Relaxed structures from a DFT study of interstitial H at the In core of the 90° Shockley partial in InP (F-43m)

They can include metastable forms and reference structures, such as a clean host or a free molecule. Learned potentials proposed many of the starting structures, and made any amorphous part.

The defect in the dipole's cell (HIn288P288, charge +1), relaxed in r2SCAN:
577
Lattice="20.4103 -20.5032 0.021 22.9027 20.5032 -0.0398 0 0 16.707" pbc="T T T"
In 23.608 -16.656 0.013
In 18.699 -13.237 0.01
P 11.417 -10.668 0.025
P 18.675 -10.676 0.006
In 21.09 -9.824 0.004
P 21.138 -7.263 0.002
P 28.303 -7.268 0.001
In 8.947 -6.376 0.018
In 23.548 -6.4 -0.001
In 30.701 -6.432 0.022
P 30.781 -3.866 0.009
P 37.69 -3.93 0
P 8.848 -3.818 0.016
P 16.485 -3.841 -0.003
In 3.959 -2.977 0.008
In 18.937 -2.987 -0.004
P 19.373 -0.452 -0.009
In 1.103 0.428 0.007
In 8.135 0.438 0.03
P 36.876 2.936 -0.005
P 22.08 2.992 -0.013
In 24.498 3.868 -0.014
P 24.604 6.422 -0.007
P 31.885 6.361 0.041
P 17.457 6.469 -0.001
In 19.85 7.297 -0.008
In 27.024 7.267 0
In 34.308 7.251 -0.005
P 12.649 9.798 -0.016
P 19.847 9.844 0.002
P 27.054 9.828 -0.005
In 15.044 10.631 0.03
In 22.243 10.7 -0.01
In 29.473 10.683 0.009
P 29.437 13.247 -0.013
P 22.183 13.256 -0.014
In 17.391 14.027 -0.004
In 24.587 14.107 -0.02
In 19.635 17.494 -0.03
P 3.531 -0.439 0.073
In 14.769 0.638 0.103
In 31.869 3.781 0.114
P 15.005 13.177 0.087
In 33.183 -3.088 0.289
In 12.116 0.871 0.754
P 33.93 -0.617 0.903
P 36.002 -0.63 1.744
In 12.667 -6.309 2.038
P 12.738 -3.713 1.951
P 30.053 -0.5 2.006
In 25.396 0.446 1.989
In 40.843 0.449 2.042
P 11.433 3.012 1.995
In 6.746 3.9 2.041
In 13.79 3.956 2.034
In 9.061 7.283 2.036
P 22.836 20.057 2.049
P 17.622 -17.506 2.092
In 20.032 -16.647 2.098
P 19.911 -14.094 2.095
P 27.081 -14.059 2.071
In 15.029 -13.267 2.101
In 22.316 -13.24 2.094
P 15.037 -10.687 2.097
P 22.285 -10.684 2.089
P 29.449 -10.681 2.079
In 31.858 -9.899 2.087
In 10.215 -9.769 2.119
In 17.464 -9.826 2.097
In 24.683 -9.821 2.09
P 31.844 -7.362 2.092
P 17.519 -7.258 2.101
P 24.721 -7.267 2.086
P 10.227 -7.18 2.107
In 19.947 -6.407 2.092
In 27.121 -6.424 2.085
P 27.228 -3.866 2.075
P 5.218 -3.816 2.109
P 20.103 -3.845 2.094
In 36.512 -3.142 2.103
In 22.529 -2.969 2.078
In 29.623 -3.04 2.093
In 7.637 -2.918 2.136
In 15.272 -2.946 2.062
P 15.889 -0.442 2.108
P 22.955 -0.429 2.056
In 4.781 0.431 2.14
In 18.287 0.437 2.099
P 4.388 2.976 2.075
P 18.515 2.991 2.08
P 25.714 2.993 2.061
In 35.544 3.72 2.082
In 28.168 3.825 2.072
In 20.914 3.859 2.081
P 35.508 6.318 2.071
P 21.01 6.415 2.084
P 28.246 6.392 2.082
P 13.844 6.483 2.075
In 30.679 7.238 2.133
In 16.252 7.27 2.09
In 23.412 7.283 2.084
P 16.246 9.812 2.114
P 23.438 9.842 2.082
P 30.706 9.82 2.098
In 18.637 10.666 2.093
In 25.848 10.699 2.082
P 18.584 13.216 2.094
P 25.81 13.26 2.073
In 20.97 14.087 2.077
In 28.224 14.125 2.078
P 20.835 16.642 2.059
In 23.221 17.511 2.051
In 34.224 -6.54 2.222
P 7.247 -0.376 2.258
P 33.034 2.884 2.252
P 34.164 -4.003 2.41
In 32.354 0.416 2.653
H 11.748 0.004 3.038
In 28.833 0.428 4.038
In 37.08 0.427 3.993
In 11.593 -3.007 4.135
P 26.45 -0.442 4.128
P 39.559 -0.439 4.057
P 14.925 3.024 4.121
P 7.873 3.086 4.144
In 39.286 3.838 4.132
In 10.255 3.917 4.131
P 10.265 6.459 4.112
P 24.434 16.648 4.144
In 19.634 17.526 4.135
P 21.226 -17.519 4.184
In 23.624 -16.659 4.188
P 16.275 -14.105 4.182
P 23.505 -14.106 4.181
In 18.695 -13.247 4.181
In 25.897 -13.25 4.177
P 11.421 -10.682 4.198
P 18.677 -10.687 4.179
P 25.853 -10.699 4.175
In 28.25 -9.873 4.171
In 13.834 -9.773 4.176
In 21.09 -9.832 4.177
P 21.141 -7.273 4.174
P 28.249 -7.333 4.174
P 13.86 -7.185 4.158
In 30.66 -6.594 4.187
In 16.311 -6.37 4.182
In 23.546 -6.404 4.171
In 9.016 -6.265 4.202
P 30.641 -4.071 4.166
P 37.7 -3.905 4.205
P 16.434 -3.801 4.188
P 23.689 -3.848 4.165
P 9.03 -3.655 4.21
In 3.933 -2.992 4.188
In 18.907 -2.967 4.175
In 26.094 -2.988 4.16
P 12.397 -0.538 4.182
P 3.534 -0.449 4.178
P 19.359 -0.433 4.224
In 1.128 0.434 4.153
In 21.796 0.439 4.169
In 14.775 0.481 4.183
P 29.36 2.947 4.183
P 22.093 2.988 4.164
P 36.848 2.97 4.151
In 17.333 3.851 4.162
In 24.511 3.857 4.153
P 17.413 6.403 4.179
P 24.618 6.419 4.164
P 31.88 6.351 4.245
In 34.31 7.234 4.166
In 12.656 7.29 4.167
In 19.812 7.257 4.172
In 27.037 7.279 4.167
P 12.64 9.826 4.173
P 19.83 9.81 4.177
P 27.077 9.847 4.166
In 15.05 10.615 4.211
In 22.225 10.68 4.171
In 29.498 10.724 4.178
P 22.173 13.236 4.164
P 29.497 13.305 4.163
In 17.392 14.043 4.189
In 24.574 14.093 4.159
In 31.852 3.772 4.334
P 15.024 13.153 4.264
In 8.378 0.574 4.393
In 32.926 -3.126 4.489
P 32.254 -0.637 5.128
In 10.802 0.587 5.804
P 30.176 -0.634 5.948
P 36.119 -0.503 6.138
In 40.811 0.433 6.147
In 29.584 -3.128 6.238
In 25.363 0.46 6.242
P 11.435 3.04 6.196
In 20.898 3.844 6.247
In 13.823 3.874 6.244
In 28.133 3.854 6.244
P 13.835 6.423 6.241
In 9.07 7.266 6.216
P 25.798 13.24 6.246
In 20.97 14.094 6.249
In 28.211 14.099 6.247
P 20.829 16.652 6.227
In 23.217 17.522 6.229
P 22.841 20.071 6.192
P 17.597 -17.518 6.263
In 20.015 -16.661 6.269
P 19.9 -14.104 6.272
P 27.084 -14.071 6.273
In 22.308 -13.251 6.27
In 15.072 -13.225 6.27
P 15.053 -10.658 6.259
P 22.276 -10.693 6.268
P 29.452 -10.691 6.257
In 31.853 -9.879 6.288
In 10.216 -9.777 6.287
In 17.479 -9.815 6.265
In 24.675 -9.83 6.26
P 17.53 -7.254 6.256
P 24.707 -7.277 6.262
P 31.843 -7.34 6.298
P 10.228 -7.19 6.287
In 27.109 -6.453 6.265
In 19.955 -6.406 6.26
In 12.673 -6.331 6.283
P 5.191 -3.85 6.269
P 27.192 -3.9 6.26
P 20.108 -3.849 6.252
P 12.746 -3.747 6.303
In 36.504 -3.051 6.277
In 22.532 -2.977 6.254
In 7.595 -2.927 6.287
In 15.253 -2.915 6.297
P 6.99 -0.435 6.319
P 22.955 -0.438 6.254
In 4.617 0.424 6.298
In 18.134 0.434 6.306
P 4.381 2.982 6.261
P 18.49 2.979 6.253
P 25.694 3.003 6.252
In 35.637 3.843 6.28
In 6.754 3.884 6.263
P 21.003 6.403 6.257
P 28.234 6.413 6.263
P 35.557 6.403 6.257
In 16.233 7.251 6.272
In 23.407 7.268 6.251
In 30.665 7.263 6.309
P 16.241 9.798 6.297
P 23.433 9.827 6.256
P 30.7 9.836 6.273
In 18.635 10.65 6.266
In 25.844 10.68 6.254
P 18.591 13.2 6.266
In 34.234 -6.531 6.368
P 15.667 -0.372 6.398
P 33.219 2.939 6.433
P 34.188 -3.988 6.486
In 33.842 0.463 6.824
P 10.524 -0.463 8.124
In 29.134 0.435 8.189
In 37.356 0.403 8.17
In 25.893 -13.202 8.345
P 25.873 -10.654 8.348
In 28.278 -9.828 8.344
P 13.9 -7.244 8.342
In 16.337 -6.398 8.35
P 16.486 -3.841 8.342
P 23.697 -3.839 8.345
In 18.934 -2.988 8.347
In 26.104 -2.961 8.34
In 11.261 -2.929 8.286
P 19.374 -0.454 8.338
P 39.741 -0.455 8.281
P 26.649 -0.434 8.254
In 21.778 0.443 8.324
P 36.876 2.935 8.348
P 7.932 2.984 8.332
P 22.078 2.99 8.34
P 29.395 2.976 8.31
P 15.011 3.106 8.339
In 10.29 3.902 8.297
In 17.386 3.906 8.347
In 24.495 3.866 8.338
In 39.289 3.852 8.326
P 10.255 6.444 8.306
P 24.602 6.42 8.347
In 34.307 7.248 8.35
In 12.655 7.256 8.33
In 19.837 7.285 8.348
P 12.648 9.794 8.34
P 27.052 9.825 8.349
In 22.237 10.694 8.345
P 29.434 13.241 8.343
P 22.18 13.25 8.339
In 24.583 14.103 8.335
P 24.446 16.659 8.318
In 19.635 17.493 8.323
P 21.214 -17.521 8.359
In 23.609 -16.656 8.363
P 16.279 -14.092 8.364
P 23.51 -14.098 8.357
In 18.699 -13.238 8.362
P 11.417 -10.672 8.381
P 18.674 -10.677 8.358
In 13.845 -9.813 8.359
In 21.089 -9.824 8.355
P 21.138 -7.264 8.353
P 28.304 -7.272 8.353
In 8.944 -6.38 8.377
In 23.547 -6.4 8.351
In 30.701 -6.434 8.375
P 30.781 -3.867 8.362
P 37.69 -3.93 8.353
P 8.842 -3.824 8.379
In 3.953 -2.982 8.365
P 3.518 -0.444 8.414
In 1.094 0.428 8.354
In 8.137 0.41 8.416
P 17.445 6.447 8.357
P 31.884 6.359 8.394
In 27.022 7.265 8.354
P 19.842 9.834 8.356
In 15.042 10.629 8.385
In 29.471 10.679 8.364
P 15.004 13.176 8.441
In 17.39 14.026 8.35
In 14.542 0.595 8.53
In 31.869 3.78 8.468
In 33.183 -3.089 8.642
P 33.931 -0.618 9.256
In 12.065 0.596 9.826
P 36.003 -0.629 10.097
P 12.758 -3.731 10.292
In 25.401 0.446 10.338
P 17.62 -17.506 10.444
In 20.03 -16.646 10.449
P 19.91 -14.093 10.447
P 27.079 -14.055 10.421
In 22.316 -13.239 10.444
P 22.285 -10.683 10.441
P 29.448 -10.683 10.432
In 31.857 -9.898 10.441
In 17.465 -9.828 10.449
In 24.684 -9.821 10.44
P 31.843 -7.361 10.446
P 24.72 -7.266 10.438
In 19.947 -6.408 10.444
In 27.12 -6.424 10.435
In 12.672 -6.31 10.39
P 27.227 -3.866 10.427
P 20.104 -3.847 10.444
In 22.529 -2.969 10.429
In 29.622 -3.04 10.446
In 15.283 -2.928 10.409
P 30.052 -0.499 10.359
P 15.912 -0.44 10.446
P 22.963 -0.43 10.4
In 18.287 0.428 10.448
In 40.84 0.449 10.393
P 4.384 2.981 10.428
P 11.432 3.037 10.38
P 18.515 2.983 10.432
P 25.717 2.993 10.412
In 35.544 3.719 10.435
In 28.17 3.825 10.425
In 6.744 3.905 10.386
In 13.791 3.949 10.398
In 20.909 3.857 10.433
P 35.508 6.316 10.425
P 21.009 6.412 10.437
P 28.246 6.392 10.435
P 13.844 6.479 10.434
In 9.063 7.28 10.388
In 16.25 7.268 10.445
In 23.41 7.281 10.437
P 23.437 9.84 10.436
In 18.637 10.664 10.446
In 25.847 10.696 10.436
P 18.583 13.215 10.448
P 25.807 13.257 10.427
In 20.969 14.086 10.431
In 28.222 14.122 10.434
P 20.832 16.641 10.413
In 23.218 17.511 10.406
P 22.832 20.057 10.399
In 15.031 -13.271 10.455
P 15.039 -10.692 10.453
In 10.215 -9.768 10.473
P 17.52 -7.26 10.45
P 10.23 -7.18 10.462
P 5.212 -3.822 10.464
In 36.512 -3.142 10.456
In 7.633 -2.925 10.503
In 4.738 0.432 10.488
In 30.679 7.239 10.487
P 16.246 9.811 10.468
P 30.706 9.82 10.452
In 34.224 -6.54 10.576
P 7.18 -0.392 10.611
P 33.034 2.883 10.605
P 34.164 -4.002 10.763
In 32.353 0.415 11.006
P 12.35 -0.436 12.197
In 37.081 0.427 12.347
In 11.643 -2.895 12.445
P 39.56 -0.438 12.412
In 28.833 0.428 12.391
P 21.22 -17.517 12.537
In 23.617 -16.655 12.539
P 16.276 -14.105 12.538
P 23.502 -14.103 12.534
In 18.696 -13.247 12.535
In 25.894 -13.246 12.526
P 18.677 -10.686 12.533
P 25.852 -10.696 12.528
In 28.248 -9.869 12.521
In 13.835 -9.774 12.53
In 21.091 -9.832 12.531
P 21.141 -7.272 12.528
P 28.247 -7.329 12.527
P 13.864 -7.189 12.509
In 30.659 -6.592 12.54
In 16.315 -6.373 12.533
In 23.546 -6.404 12.524
P 30.64 -4.069 12.519
P 16.441 -3.808 12.533
P 23.687 -3.847 12.518
In 3.929 -2.992 12.542
In 18.91 -2.97 12.526
In 26.093 -2.987 12.513
P 3.512 -0.452 12.534
P 26.449 -0.44 12.481
In 1.113 0.435 12.509
In 14.737 0.414 12.522
In 21.82 0.439 12.517
P 29.36 2.947 12.537
P 14.934 2.98 12.468
P 22.101 2.99 12.512
P 36.848 2.97 12.505
P 7.87 3.126 12.5
In 17.325 3.839 12.51
In 39.287 3.838 12.487
In 10.271 3.936 12.48
In 24.517 3.86 12.505
P 17.414 6.394 12.531
P 24.622 6.422 12.516
P 10.26 6.476 12.478
In 34.311 7.234 12.52
In 12.654 7.295 12.519
In 19.81 7.254 12.524
In 27.041 7.283 12.52
P 12.641 9.831 12.527
P 19.829 9.808 12.53
P 27.082 9.852 12.519
In 22.224 10.678 12.524
In 29.503 10.733 12.531
P 22.172 13.235 12.518
P 29.508 13.315 12.515
In 17.392 14.045 12.542
In 24.573 14.092 12.513
P 24.43 16.647 12.498
In 19.634 17.527 12.489
P 11.422 -10.681 12.552
In 9.028 -6.239 12.551
P 37.7 -3.904 12.559
P 9.064 -3.628 12.558
P 19.395 -0.441 12.559
P 31.881 6.351 12.599
In 15.051 10.617 12.563
P 15.025 13.155 12.618
In 8.289 0.605 12.708
In 31.852 3.772 12.688
In 32.926 -3.125 12.843
P 32.253 -0.636 13.482
In 10.791 0.575 13.897
P 30.175 -0.633 14.303
P 36.12 -0.502 14.492
In 40.811 0.433 14.505
P 17.597 -17.518 14.619
In 20.014 -16.66 14.624
P 19.9 -14.103 14.627
P 27.077 -14.057 14.629
In 15.072 -13.223 14.626
In 22.308 -13.25 14.625
P 15.053 -10.655 14.616
P 22.276 -10.692 14.623
P 29.448 -10.675 14.612
In 31.853 -9.874 14.639
In 10.218 -9.769 14.637
In 17.48 -9.815 14.62
In 24.675 -9.829 14.614
P 17.53 -7.253 14.612
P 24.707 -7.276 14.616
P 10.232 -7.18 14.635
In 27.109 -6.452 14.619
In 19.955 -6.405 14.615
In 12.674 -6.311 14.619
P 27.191 -3.898 14.614
P 5.2 -3.843 14.619
P 20.107 -3.848 14.608
P 12.752 -3.722 14.625
In 29.583 -3.127 14.592
In 22.533 -2.975 14.609
In 36.504 -3.049 14.631
In 7.608 -2.916 14.619
In 15.263 -2.936 14.645
P 22.959 -0.437 14.614
In 4.599 0.428 14.649
In 18.192 0.437 14.631
In 25.366 0.461 14.599
P 4.372 2.986 14.613
P 11.435 3.004 14.555
P 18.507 2.985 14.599
P 25.696 3.005 14.606
In 20.912 3.848 14.596
In 35.638 3.844 14.634
In 6.738 3.901 14.611
In 13.821 3.866 14.56
In 28.135 3.857 14.598
P 13.837 6.418 14.589
P 21.009 6.407 14.609
P 28.236 6.416 14.617
P 35.557 6.404 14.61
In 9.059 7.285 14.567
In 16.234 7.251 14.617
In 23.413 7.272 14.603
P 16.242 9.798 14.649
P 23.437 9.831 14.609
P 30.702 9.84 14.626
In 18.636 10.65 14.618
In 25.848 10.685 14.607
P 18.591 13.201 14.62
P 25.802 13.244 14.598
In 20.97 14.095 14.603
In 28.215 14.106 14.596
P 20.829 16.653 14.581
In 23.217 17.523 14.583
P 22.841 20.072 14.555
P 31.843 -7.335 14.652
In 34.235 -6.529 14.721
P 6.969 -0.427 14.664
P 15.744 -0.403 14.701
In 30.666 7.266 14.662
P 34.188 -3.986 14.84
P 33.219 2.94 14.787
In 33.842 0.464 15.178
P 10.467 -0.515 16.247
In 29.134 0.436 16.545
In 37.356 0.404 16.525
In 11.275 -2.946 16.615
P 39.741 -0.454 16.637
P 26.648 -0.433 16.613
In 10.275 3.937 16.627
P 21.214 -17.521 16.714
P 16.279 -14.091 16.718
P 23.508 -14.098 16.714
In 25.889 -13.199 16.705
P 25.872 -10.652 16.705
In 13.843 -9.802 16.711
In 28.276 -9.821 16.701
P 13.894 -7.228 16.689
In 16.336 -6.4 16.707
P 23.697 -3.838 16.7
In 26.104 -2.961 16.695
In 21.781 0.444 16.684
P 7.927 3.004 16.678
P 29.395 2.977 16.665
P 15.045 3.161 16.676
In 17.427 3.935 16.691
In 39.289 3.853 16.681
P 10.256 6.467 16.653
In 12.662 7.261 16.674
P 24.452 16.663 16.67
